formula, functional, shortest film–substrate distance [Å], interface dipole [eV]
film of cubic HfN(100) on rhombohedral SnSb₂Te₄(0001), r2SCAN+rVV10, 3.01, -1.78